Formula & Symmetry & Case & Functional & Remark & Ionization potential (IP) [eV] \\
\hline
As2 Au1 Cs3 K2 & - & (11-20) slab, thickness t ≈ 9 Å (ordered-cell indices) & r2SCAN meta-GGA & - & 2.23 \\
Sn$_{2}$Se$_{3}$ (tin sesquiselenide) & #62 & (010) slab, 4.0 Å thick & HSE06 hybrid DFT & - & 6.24 \\
Sc2S3 & - & sheet & GGA-PBEsol & - & 6.94 \\
In3 S2 Se2 (110) & #12 & 14.8 Å thick & r2SCAN meta-GGA & - & 5.54 \\
TiS3 & Cmcm & sheet, 2 layers & HSE06+D3 & - & 5.74 \\
Cl1 Fe1 Mo1 O4 & #129 & 2D form, 1L & HSE06 hybrid DFT & not the ground state & 9.17 \\
Ba4 Cl4 Si1 (110) & #12 & 13.2 Å thick & HSE06 hybrid DFT & - & 2.86 \\
Ga3Al2PSb4 & R3m & (11-20) surface, 4.2 Å film & HISS+SOC & doubtful: this k-mesh is coarse for a metal & 5.73 \\
Hf2S2SeTe & Pm & sheet, 2 layers & r2SCAN+D3(BJ) & doubtful & 5.25 \\
InGa4NAs4 & Cm & (010) surface, 7.8 Å film & optB88-vdW & - & 5.20 \\
Ta4SiSe8 & F-43m & (001) surface, 10.3 Å film & rVV10 & - & 4.43 \\
Rb2ZrCl4Br2 & I4/m & (101) surface, 17.9 Å film & GGA-PBEsol & - & 6.65 \\
ordered MgSn$_{0.5}$Si$_{0.5}$P$_{2}$ (100) & #82 & 5.8 Å thick & r2SCAN meta-GGA & - & 5.17 \\
S3 Sn1 Sr1 (11-20) & #148 & 10.2 Å thick & HSEsol & - & 6.45 \\
K3LaBr6 & R-3 & (11-20) surface, 12.4 Å film & rev-vdW-DF2 & - & 6.22 \\
Ba2SnBi2 & Cmc21 & (100) surface, 9.4 Å film & r2SCAN+rVV10 & - & 3.06 \\